Relaxed structures from a DFT study of hexafluoroacetylacetone (enol) adsorbed on bare wurtzite ZnO(10-10)

They can include metastable forms and reference structures, such as a clean host or a free molecule. Learned potentials proposed many of the starting structures, and made any amorphous part.

A slab (C5F6H2O66Zn64), relaxed in r2SCAN+rVV10 with the first 64 atoms held:
143
Lattice="12.9027 0 0 0 10.3924 0 0 0 30" pbc="T T F"
O 1.611 1.972 5
O 4.837 1.972 5
O 8.062 1.972 5
O 11.288 1.972 5
O 1.611 7.168 5
O 4.837 7.168 5
O 8.062 7.168 5
O 11.288 7.168 5
Zn 1.607 0.163 5.344
Zn 4.833 0.163 5.344
Zn 8.059 0.163 5.344
Zn 11.284 0.163 5.344
Zn 1.607 5.359 5.344
Zn 4.833 5.359 5.344
Zn 8.059 5.359 5.344
Zn 11.284 5.359 5.344
Zn 3.224 2.578 5.815
Zn 6.45 2.578 5.815
Zn 9.675 2.578 5.815
Zn 12.901 2.578 5.815
Zn 3.224 7.774 5.815
Zn 6.45 7.774 5.815
Zn 9.675 7.774 5.815
Zn 12.901 7.774 5.815
O 3.22 4.541 5.964
O 6.446 4.541 5.964
O 9.671 4.541 5.964
O 12.897 4.541 5.964
O 3.22 9.737 5.964
O 6.446 9.737 5.964
O 9.671 9.737 5.964
O 12.897 9.737 5.964
O 0.003 1.941 7.765
O 3.228 1.941 7.765
O 6.454 1.941 7.765
O 9.68 1.941 7.765
O 0.003 7.137 7.765
O 3.228 7.137 7.765
O 6.454 7.137 7.765
O 9.68 7.137 7.765
Zn -0.001 5.179 7.878
Zn 3.225 5.179 7.878
Zn 6.45 5.179 7.878
Zn 9.676 5.179 7.878
Zn -0.001 10.376 7.878
Zn 3.225 10.376 7.878
Zn 6.45 10.376 7.878
Zn 9.676 10.376 7.878
Zn 1.616 2.556 8.675
Zn 4.841 2.556 8.675
Zn 8.067 2.556 8.675
Zn 11.293 2.556 8.675
Zn 1.616 7.752 8.675
Zn 4.841 7.752 8.675
Zn 8.067 7.752 8.675
Zn 11.293 7.752 8.675
O 1.612 4.53 8.758
O 4.838 4.53 8.758
O 8.064 4.53 8.758
O 11.289 4.53 8.758
O 1.612 9.726 8.758
O 4.838 9.726 8.758
O 8.064 9.726 8.758
O 11.289 9.726 8.758
O 1.62 1.941 10.552
O 8.091 1.942 10.572
O 11.301 1.941 10.559
O 4.827 1.952 10.575
Zn 4.823 5.146 10.648
Zn 8.059 5.15 10.64
Zn 1.632 5.179 10.606
Zn 11.271 5.158 10.622
O 1.618 7.142 10.559
O 4.825 7.121 10.566
O 8.065 7.127 10.562
O 11.298 7.132 10.565
Zn 1.619 10.364 10.633
Zn 4.842 10.366 10.636
Zn 8.07 10.358 10.64
Zn 11.284 10.362 10.638
Zn 6.467 2.575 11.438
Zn 0.009 7.806 11.439
Zn 6.447 7.774 11.438
Zn 9.68 7.779 11.447
Zn 0.009 2.56 11.479
Zn 3.2 2.579 11.477
Zn 9.714 2.57 11.497
O 0.019 4.534 11.482
O 6.442 4.535 11.544
O 9.674 4.535 11.541
Zn 3.22 7.787 11.462
O 3.23 9.743 11.545
O 6.451 9.732 11.538
O 9.677 9.735 11.549
O 0.004 9.753 11.533
O 3.194 4.548 11.596
O 0.043 1.978 13.345
Zn 12.847 5.189 13.302
O 0.03 7.139 13.34
O 6.479 1.927 13.352
O 9.727 1.949 13.403
O 3.217 1.962 13.381
O 3.193 7.135 13.372
O 6.444 7.129 13.354
O 9.687 7.114 13.355
Zn 12.895 0.004 13.469
Zn 9.661 5.143 13.479
Zn 3.245 5.185 13.487
Zn 6.456 5.163 13.489
Zn 3.236 10.365 13.481
Zn 6.462 10.351 13.489
Zn 9.681 10.372 13.505
Zn 4.868 2.722 13.969
Zn 8.096 2.733 13.994
Zn 4.827 7.94 13.979
Zn 8.072 7.933 13.971
Zn 11.304 7.931 13.978
Zn 1.598 7.97 14.092
O 11.307 4.531 14.217
Zn 1.631 2.446 14.327
Zn 11.332 2.613 14.286
O 4.83 4.539 14.278
O 8.057 4.552 14.315
O 8.069 9.744 14.304
O 11.302 9.744 14.274
O 1.611 9.808 14.31
O 4.841 9.755 14.299
O 1.523 4.608 14.429
H 12.096 4.811 15.464
C 1.134 4.562 15.856
O 12.84 5.166 16.076
O 11.921 2.31 16.16
F 2.117 6.723 16.151
C 1.287 3.102 16.302
C 0.209 2.235 16.554
F 3.386 5.013 16.562
C 2.127 5.442 16.648
H 2.186 2.889 16.87
F 12.766 10.312 16.974
C 0.505 0.993 17.428
F 1.815 0.701 17.497
F 1.796 5.522 17.929
F 0.078 1.238 18.68

A slab (C5F6H2O66Zn64), relaxed in r2SCAN+rVV10 with the first 64 atoms held:
143
Lattice="12.9027 0 0 0 10.3924 0 0 0 30" pbc="T T F"
O 1.611 1.972 5
O 4.837 1.972 5
O 8.062 1.972 5
O 11.288 1.972 5
O 1.611 7.168 5
O 4.837 7.168 5
O 8.062 7.168 5
O 11.288 7.168 5
Zn 1.607 0.163 5.344
Zn 4.833 0.163 5.344
Zn 8.059 0.163 5.344
Zn 11.284 0.163 5.344
Zn 1.607 5.359 5.344
Zn 4.833 5.359 5.344
Zn 8.059 5.359 5.344
Zn 11.284 5.359 5.344
Zn 3.224 2.578 5.815
Zn 6.45 2.578 5.815
Zn 9.675 2.578 5.815
Zn 12.901 2.578 5.815
Zn 3.224 7.774 5.815
Zn 6.45 7.774 5.815
Zn 9.675 7.774 5.815
Zn 12.901 7.774 5.815
O 3.22 4.541 5.964
O 6.446 4.541 5.964
O 9.671 4.541 5.964
O 12.897 4.541 5.964
O 3.22 9.737 5.964
O 6.446 9.737 5.964
O 9.671 9.737 5.964
O 12.897 9.737 5.964
O 0.003 1.941 7.765
O 3.228 1.941 7.765
O 6.454 1.941 7.765
O 9.68 1.941 7.765
O 0.003 7.137 7.765
O 3.228 7.137 7.765
O 6.454 7.137 7.765
O 9.68 7.137 7.765
Zn -0.001 5.179 7.878
Zn 3.225 5.179 7.878
Zn 6.45 5.179 7.878
Zn 9.676 5.179 7.878
Zn -0.001 10.376 7.878
Zn 3.225 10.376 7.878
Zn 6.45 10.376 7.878
Zn 9.676 10.376 7.878
Zn 1.616 2.556 8.675
Zn 4.841 2.556 8.675
Zn 8.067 2.556 8.675
Zn 11.293 2.556 8.675
Zn 1.616 7.752 8.675
Zn 4.841 7.752 8.675
Zn 8.067 7.752 8.675
Zn 11.293 7.752 8.675
O 1.612 4.53 8.758
O 4.838 4.53 8.758
O 8.064 4.53 8.758
O 11.289 4.53 8.758
O 1.612 9.726 8.758
O 4.838 9.726 8.758
O 8.064 9.726 8.758
O 11.289 9.726 8.758
O 1.613 7.121 10.544
O 8.077 1.938 10.572
O 1.621 1.952 10.568
O 4.818 1.957 10.57
O 11.33 1.968 10.585
Zn 11.288 5.138 10.644
Zn 1.612 5.154 10.624
Zn 8.052 5.158 10.634
O 4.841 7.113 10.558
O 8.068 7.135 10.557
O 11.288 7.117 10.559
Zn 1.624 10.378 10.621
Zn 4.863 10.379 10.619
Zn 8.067 10.357 10.646
Zn 11.267 10.39 10.613
Zn 4.821 5.136 10.651
Zn 3.223 7.748 11.435
Zn 0.004 7.775 11.417
Zn 6.451 7.781 11.434
Zn 9.681 7.791 11.437
Zn 0.049 2.579 11.537
Zn 3.206 2.592 11.52
Zn 6.446 2.57 11.461
Zn 9.697 2.574 11.473
O 6.443 4.531 11.536
O 9.665 4.533 11.528
O 3.24 9.709 11.481
O 12.894 9.735 11.476
O 0.018 4.55 11.575
O 3.193 4.564 11.603
O 6.452 9.74 11.554
O 9.686 9.751 11.56
O 6.477 7.115 13.336
O 9.656 7.14 13.341
O 0.058 7.209 13.336
O 0.027 1.927 13.425
O 3.256 1.931 13.369
O 6.446 1.948 13.366
O 9.746 1.959 13.398
Zn 12.855 5.231 13.438
O 3.171 7.16 13.357
Zn 3.38 10.341 13.355
Zn 12.765 10.331 13.356
Zn 6.451 5.144 13.478
Zn 3.208 5.17 13.511
Zn 9.608 5.172 13.46
Zn 6.454 10.379 13.514
Zn 9.693 10.383 13.521
Zn 8.086 2.713 13.987
Zn 4.845 7.863 13.962
Zn 11.285 7.877 13.995
Zn 8.058 7.979 13.973
Zn 1.625 8.102 14.03
Zn 4.834 2.748 14.097
Zn 11.366 2.816 14.057
O 11.251 4.644 14.239
O 1.619 9.979 14.171
O 8.042 4.53 14.317
O 4.824 4.603 14.301
O 4.864 9.677 14.304
O 11.283 9.698 14.333
O 8.073 9.785 14.325
Zn 1.647 1.705 14.476
O 1.542 4.75 14.501
C 1.432 4.634 15.902
F 12.725 6.413 16.127
F 1.918 6.989 16.073
F 5.047 1.831 16.152
O 0.353 3.798 16.241
O 2.163 1.877 16.313
H 0.745 2.956 16.548
C 2.726 4.181 16.511
C 1.041 6.007 16.505
C 2.974 2.868 16.642
H 3.468 4.914 16.788
C 4.302 2.401 17.193
F 5.06 3.375 17.688
F 1.089 6.017 17.827
F 4.18 1.445 18.103

A slab (C5F6H2O66Zn64), relaxed in r2SCAN+rVV10 with the first 64 atoms held:
143
Lattice="12.9027 0 0 0 10.3924 0 0 0 30" pbc="T T F"
O 1.611 1.972 5
O 4.837 1.972 5
O 8.062 1.972 5
O 11.288 1.972 5
O 1.611 7.168 5
O 4.837 7.168 5
O 8.062 7.168 5
O 11.288 7.168 5
Zn 1.607 0.163 5.344
Zn 4.833 0.163 5.344
Zn 8.059 0.163 5.344
Zn 11.284 0.163 5.344
Zn 1.607 5.359 5.344
Zn 4.833 5.359 5.344
Zn 8.059 5.359 5.344
Zn 11.284 5.359 5.344
Zn 3.224 2.578 5.815
Zn 6.45 2.578 5.815
Zn 9.675 2.578 5.815
Zn 12.901 2.578 5.815
Zn 3.224 7.774 5.815
Zn 6.45 7.774 5.815
Zn 9.675 7.774 5.815
Zn 12.901 7.774 5.815
O 3.22 4.541 5.964
O 6.446 4.541 5.964
O 9.671 4.541 5.964
O 12.897 4.541 5.964
O 3.22 9.737 5.964
O 6.446 9.737 5.964
O 9.671 9.737 5.964
O 12.897 9.737 5.964
O 0.003 1.941 7.765
O 3.228 1.941 7.765
O 6.454 1.941 7.765
O 9.68 1.941 7.765
O 0.003 7.137 7.765
O 3.228 7.137 7.765
O 6.454 7.137 7.765
O 9.68 7.137 7.765
Zn -0.001 5.179 7.878
Zn 3.225 5.179 7.878
Zn 6.45 5.179 7.878
Zn 9.676 5.179 7.878
Zn -0.001 10.376 7.878
Zn 3.225 10.376 7.878
Zn 6.45 10.376 7.878
Zn 9.676 10.376 7.878
Zn 1.616 2.556 8.675
Zn 4.841 2.556 8.675
Zn 8.067 2.556 8.675
Zn 11.293 2.556 8.675
Zn 1.616 7.752 8.675
Zn 4.841 7.752 8.675
Zn 8.067 7.752 8.675
Zn 11.293 7.752 8.675
O 1.612 4.53 8.758
O 4.838 4.53 8.758
O 8.064 4.53 8.758
O 11.289 4.53 8.758
O 1.612 9.726 8.758
O 4.838 9.726 8.758
O 8.064 9.726 8.758
O 11.289 9.726 8.758
O 1.618 1.935 10.556
O 4.828 1.942 10.573
O 8.066 1.942 10.564
O 11.295 1.938 10.565
Zn 1.618 5.173 10.614
Zn 4.872 5.174 10.613
Zn 8.072 5.157 10.647
Zn 11.268 5.171 10.616
O 1.613 7.14 10.567
O 4.814 7.147 10.576
O 8.063 7.131 10.565
O 11.306 7.142 10.568
Zn 1.613 10.355 10.636
Zn 4.84 10.358 10.64
Zn 8.063 10.356 10.639
Zn 11.286 10.354 10.642
Zn 6.448 2.588 11.441
Zn 9.686 2.587 11.447
Zn 6.444 7.779 11.444
Zn 9.685 7.774 11.45
Zn 0.016 2.55 11.473
Zn 3.205 2.55 11.491
O 3.244 4.518 11.473
O 12.898 4.519 11.475
Zn 0.018 7.807 11.481
Zn 3.196 7.813 11.488
O 9.671 9.733 11.545
O 0.001 9.76 11.548
O 6.457 4.549 11.565
O 9.683 4.548 11.569
O 6.451 9.738 11.55
O 3.227 9.767 11.56
Zn 3.396 5.233 13.292
Zn 12.773 5.214 13.304
O 0.04 1.947 13.374
O 3.175 1.954 13.422
O 6.45 1.952 13.358
O 9.67 1.951 13.357
O 6.434 7.142 13.364
O 9.682 7.13 13.364
O 3.206 7.165 13.391
O 12.888 7.154 13.366
Zn 6.471 5.177 13.52
Zn 9.701 5.165 13.529
Zn 0.035 10.347 13.506
Zn 3.187 10.348 13.519
Zn 6.452 10.376 13.494
Zn 9.669 10.375 13.487
Zn 4.824 2.727 13.988
Zn 11.301 2.686 14.029
Zn 8.062 2.767 13.979
O 1.648 4.601 13.989
Zn 4.827 7.988 13.982
Zn 8.064 7.95 13.965
Zn 11.28 7.982 14.013
Zn 1.592 2.632 14.278
O 11.329 4.527 14.321
O 4.838 4.551 14.31
O 8.079 4.574 14.345
Zn 1.583 7.814 14.32
O 1.611 9.688 14.337
O 4.835 9.798 14.32
O 8.061 9.76 14.309
O 11.289 9.806 14.296
H 1.672 4.975 14.893
O 1.389 6.355 15.915
O 1.329 3.238 16.201
F 11.788 1.853 16.257
F 11.313 7.328 16.356
C 0.432 6.133 16.702
F 0.19 8.499 16.786
C 0.342 3.625 16.871
C 12.48 7.361 17.083
C 12.858 4.923 17.219
C 12.329 2.478 17.351
H 11.991 5.003 17.857
F 0.125 1.556 18.008
F 11.31 2.863 18.118
F 12.128 7.379 18.366

A slab (C5F6H2O66Zn64), relaxed in r2SCAN+rVV10 with the first 64 atoms held:
143
Lattice="12.9027 0 0 0 10.3924 0 0 0 30" pbc="T T F"
O 1.611 1.972 5
O 4.837 1.972 5
O 8.062 1.972 5
O 11.288 1.972 5
O 1.611 7.168 5
O 4.837 7.168 5
O 8.062 7.168 5
O 11.288 7.168 5
Zn 1.607 0.163 5.344
Zn 4.833 0.163 5.344
Zn 8.059 0.163 5.344
Zn 11.284 0.163 5.344
Zn 1.607 5.359 5.344
Zn 4.833 5.359 5.344
Zn 8.059 5.359 5.344
Zn 11.284 5.359 5.344
Zn 3.224 2.578 5.815
Zn 6.45 2.578 5.815
Zn 9.675 2.578 5.815
Zn 12.901 2.578 5.815
Zn 3.224 7.774 5.815
Zn 6.45 7.774 5.815
Zn 9.675 7.774 5.815
Zn 12.901 7.774 5.815
O 3.22 4.541 5.964
O 6.446 4.541 5.964
O 9.671 4.541 5.964
O 12.897 4.541 5.964
O 3.22 9.737 5.964
O 6.446 9.737 5.964
O 9.671 9.737 5.964
O 12.897 9.737 5.964
O 0.003 1.941 7.765
O 3.228 1.941 7.765
O 6.454 1.941 7.765
O 9.68 1.941 7.765
O 0.003 7.137 7.765
O 3.228 7.137 7.765
O 6.454 7.137 7.765
O 9.68 7.137 7.765
Zn -0.001 5.179 7.878
Zn 3.225 5.179 7.878
Zn 6.45 5.179 7.878
Zn 9.676 5.179 7.878
Zn -0.001 10.376 7.878
Zn 3.225 10.376 7.878
Zn 6.45 10.376 7.878
Zn 9.676 10.376 7.878
Zn 1.616 2.556 8.675
Zn 4.841 2.556 8.675
Zn 8.067 2.556 8.675
Zn 11.293 2.556 8.675
Zn 1.616 7.752 8.675
Zn 4.841 7.752 8.675
Zn 8.067 7.752 8.675
Zn 11.293 7.752 8.675
O 1.612 4.53 8.758
O 4.838 4.53 8.758
O 8.064 4.53 8.758
O 11.289 4.53 8.758
O 1.612 9.726 8.758
O 4.838 9.726 8.758
O 8.064 9.726 8.758
O 11.289 9.726 8.758
O 1.613 1.931 10.537
O 4.841 1.941 10.553
O 8.05 1.947 10.582
O 11.297 1.948 10.57
Zn 4.863 5.149 10.632
Zn 11.282 5.147 10.636
Zn 1.607 5.177 10.608
O 1.609 7.142 10.562
O 4.847 7.124 10.561
O 8.069 7.122 10.562
O 11.294 7.123 10.565
Zn 1.614 10.358 10.633
Zn 4.851 10.365 10.633
Zn 8.057 10.363 10.646
Zn 11.282 10.366 10.637
Zn 8.07 5.141 10.652
Zn 3.218 2.587 11.443
Zn 3.235 7.767 11.435
Zn 6.46 7.78 11.448
Zn 9.678 7.777 11.448
Zn 12.898 7.782 11.444
Zn 0.03 2.573 11.464
Zn 6.422 2.569 11.51
Zn 9.677 2.571 11.468
O 0.018 4.549 11.546
O 3.21 4.56 11.516
O 3.232 9.718 11.519
O 9.674 9.736 11.55
O 12.899 9.734 11.538
O 6.455 4.534 11.559
O 9.689 4.535 11.57
O 6.449 9.739 11.566
O 0.045 1.997 13.344
O 3.217 1.987 13.282
Zn 3.263 0.032 13.414
O 9.684 1.947 13.39
O 6.401 1.956 13.419
Zn 3.313 5.136 13.389
Zn 12.856 5.146 13.421
O 0.037 7.109 13.375
O 3.198 7.106 13.362
O 6.446 7.122 13.356
O 9.699 7.122 13.362
Zn 12.883 0.035 13.456
Zn 6.449 5.141 13.514
Zn 9.697 5.149 13.526
Zn 6.439 10.382 13.526
Zn 9.669 10.368 13.505
Zn 1.623 8.034 13.928
Zn 8.043 2.735 14.003
Zn 11.323 2.714 14.037
Zn 4.829 7.936 13.965
Zn 8.068 7.932 13.965
Zn 11.312 7.95 13.971
O 1.626 9.838 14.249
Zn 4.792 2.678 14.283
O 1.633 4.458 14.35
O 4.832 4.566 14.322
O 8.076 4.556 14.322
O 4.807 9.747 14.313
O 8.058 9.743 14.307
O 11.303 9.762 14.286
Zn 1.691 2.398 14.388
O 11.323 4.547 14.353
H 1.654 4.754 15.268
O 3.618 2.207 15.898
O 0.834 1.775 16.064
F 6.01 1.207 16.342
C 3.654 1.218 16.683
C 1.241 0.865 16.829
F 0.177 9.133 16.945
C 2.552 0.541 17.187
F 11.829 0.488 17.244
C 5.045 0.802 17.189
F 5.169 9.88 17.372
C 0.137 10.381 17.459
H 2.712 10.11 17.868
F 5.282 1.402 18.371
F 0.314 10.263 18.787

A slab (C5F6H2O66Zn64), relaxed in r2SCAN+rVV10 with the first 64 atoms held:
143
Lattice="12.9027 0 0 0 10.3924 0 0 0 30" pbc="T T F"
O 1.611 1.972 5
O 4.837 1.972 5
O 8.062 1.972 5
O 11.288 1.972 5
O 1.611 7.168 5
O 4.837 7.168 5
O 8.062 7.168 5
O 11.288 7.168 5
Zn 1.607 0.163 5.344
Zn 4.833 0.163 5.344
Zn 8.059 0.163 5.344
Zn 11.284 0.163 5.344
Zn 1.607 5.359 5.344
Zn 4.833 5.359 5.344
Zn 8.059 5.359 5.344
Zn 11.284 5.359 5.344
Zn 3.224 2.578 5.815
Zn 6.45 2.578 5.815
Zn 9.675 2.578 5.815
Zn 12.901 2.578 5.815
Zn 3.224 7.774 5.815
Zn 6.45 7.774 5.815
Zn 9.675 7.774 5.815
Zn 12.901 7.774 5.815
O 3.22 4.541 5.964
O 6.446 4.541 5.964
O 9.671 4.541 5.964
O 12.897 4.541 5.964
O 3.22 9.737 5.964
O 6.446 9.737 5.964
O 9.671 9.737 5.964
O 12.897 9.737 5.964
O 0.003 1.941 7.765
O 3.228 1.941 7.765
O 6.454 1.941 7.765
O 9.68 1.941 7.765
O 0.003 7.137 7.765
O 3.228 7.137 7.765
O 6.454 7.137 7.765
O 9.68 7.137 7.765
Zn -0.001 5.179 7.878
Zn 3.225 5.179 7.878
Zn 6.45 5.179 7.878
Zn 9.676 5.179 7.878
Zn -0.001 10.376 7.878
Zn 3.225 10.376 7.878
Zn 6.45 10.376 7.878
Zn 9.676 10.376 7.878
Zn 1.616 2.556 8.675
Zn 4.841 2.556 8.675
Zn 8.067 2.556 8.675
Zn 11.293 2.556 8.675
Zn 1.616 7.752 8.675
Zn 4.841 7.752 8.675
Zn 8.067 7.752 8.675
Zn 11.293 7.752 8.675
O 1.612 4.53 8.758
O 4.838 4.53 8.758
O 8.064 4.53 8.758
O 11.289 4.53 8.758
O 1.612 9.726 8.758
O 4.838 9.726 8.758
O 8.064 9.726 8.758
O 11.289 9.726 8.758
O 11.29 7.126 10.542
O 1.621 1.946 10.563
O 4.836 1.931 10.566
O 8.064 1.921 10.558
O 11.293 1.928 10.561
Zn 1.606 5.172 10.633
Zn 4.848 5.171 10.636
Zn 8.076 5.163 10.644
Zn 11.279 5.159 10.638
O 1.605 7.142 10.558
O 4.836 7.147 10.573
O 8.083 7.138 10.57
Zn 4.854 10.348 10.633
Zn 11.271 10.346 10.63
Zn 1.619 10.371 10.611
Zn 8.067 10.334 10.653
Zn 3.232 2.606 11.436
Zn 6.46 2.58 11.443
Zn 12.899 2.579 11.438
Zn 9.675 2.567 11.451
O 0 4.53 11.534
O 6.453 4.538 11.542
O 3.226 4.558 11.545
Zn 3.205 7.773 11.458
Zn 6.469 7.767 11.459
Zn 9.713 7.765 11.501
Zn 12.881 7.775 11.467
O 0.017 9.748 11.518
O 3.215 9.745 11.546
O 9.68 4.523 11.553
O 6.444 9.73 11.567
O 9.682 9.731 11.559
O 12.862 7.186 13.321
Zn 3.306 0.004 13.402
O 0.034 1.909 13.361
O 6.447 1.922 13.355
O 9.688 1.88 13.351
O 3.196 1.956 13.37
Zn 12.854 5.23 13.443
O 6.463 7.137 13.379
O 9.731 7.149 13.375
O 3.22 7.191 13.369
Zn 12.799 10.332 13.386
Zn 3.251 5.213 13.476
Zn 6.467 5.168 13.495
Zn 9.687 5.198 13.504
Zn 6.465 10.348 13.522
Zn 9.703 10.29 13.53
Zn 1.593 2.854 13.933
Zn 8.086 2.72 13.966
Zn 11.29 2.707 13.969
Zn 4.845 2.758 13.964
Zn 4.86 7.949 14.007
Zn 8.115 7.906 14.017
Zn 1.587 7.684 14.233
O 8.076 4.532 14.281
O 11.299 4.517 14.282
O 4.839 4.567 14.293
O 1.597 4.66 14.279
O 1.622 9.722 14.298
O 8.063 9.729 14.331
O 4.82 9.77 14.345
Zn 11.334 7.831 14.406
O 11.321 9.723 14.353
H 1.581 9.945 15.236
O 0.797 7.431 16.008
O 10.848 6.882 16.071
F 3.165 6.3 16.293
C 0.815 6.346 16.666
C 11.294 5.939 16.753
F 8.998 5.365 17.037
F 10.418 3.727 17.054
C 12.622 5.615 17.079
C 2.203 5.878 17.136
F 2.31 4.552 17.258
C 10.227 5.02 17.395
H 12.79 4.73 17.676
F 2.473 6.419 18.338
F 10.309 5.084 18.738
